MACE-MPA-0 (machine-learned potential) predicts that ordered Mg0.5Zn0.5O (P3m1, No. 156) has a formation energy of -2.17 eV/atom.

r²SCAN predicts that BeZn3S4 (P3m1, No. 156) (biaxially strained by +1% in the (11-20) plane) has a theoretical smallest direct gap of 3.074 eV.

GGA-PBEsol gives ordered Sc0.75In0.25N (Pm-3m, No. 221) a volume of 11.5 Å³/atom.

GGA-PBE gives InGaNAs (R3m) a density of 5.768 g/cm³, a mean distance to the nearest neighbour of 2.158 Å, a lattice constant a of 3.812 Å, a lattice constant c of 18.77 Å and a mean distance from the N site to its 4 nearest neighbours of 2.209 Å.

r2SCAN+rVV10 predicts that MnFeCoNi (Pmm2, No. 25) (biaxially strained by -0.8% in the (001) plane) has a density of states within about 0.2 eV of the Fermi level of 0.725 states/eV per atom, a mean Fermi velocity of 3.326 10⁵ m/s, a spin polarisation near the Fermi level of -44.95 % and a largest spin moment on one atom of 3.236 μB.

MACE-MPA-0 (machine-learned potential) gives ZrTa3WC5 (Cm, No. 8) a formation energy of -0.58 eV/atom.

PBE+U predicts that KLiMnF4 (P63, No. 173) has a lattice constant a of 5.591 Å and a lattice constant c of 9.393 Å.

GGA-PBE predicts that ZrCo3B3C (P63/m, No. 176) has a formation energy of -0.18 eV/atom.

LDA predicts that FeCo3Pd2 (P3m1) (remark: doubtful: it includes the strain energy of another functional's geometry) has a formation energy of 0.11 eV/atom.

GGA-PBEsol gives LuScSi2O7 (C2/c, No. 15) a theoretical band gap of 4.47 eV.

GGA-PBEsol gives H2TaNbO6 (R3) an electron effective mass of 0.59 m_e.

GGA-PBEsol predicts that ordered Sn0.4Ge0.3Si0.3 (R3m, No. 160) has a formation energy of 0.12 eV/atom.

GGA-PBEsol gives GaAlNP (P3m1, No. 156) (under an applied pressure of 6 GPa) a change in volume of -4.841 %.

SevenNet-l3i5 (machine-learned potential) gives Li2TaNbSe6 (R3) (remark: without LO-TO splitting) a highest zone-center phonon of 269 cm-1.

PBE+U predicts that EuY2Pt3Ge3 (Imm2) has a magnetic moment of 0.78 μB/atom.

GGA-PBE gives ordered Ga0.5Al0.5As (C222, No. 21) a lattice constant a of 5.750 Å, a lattice constant b of 17.26 Å, a lattice constant c of 5.752 Å, a density of 4.303 g/cm³, a mean distance to the nearest neighbour of 2.487 Å and a shortest distance from As to its first shell of neighbours of 2.483 Å.